DFT results

TiPbCSe (space group No. 160) | rev-vdW-DF2 | formation energy 0.08 eV per atom
Cd₂MgP₂ (space group No. 164), at 6 GPa | PBEsol | atomic volume 18.7 Å³/atom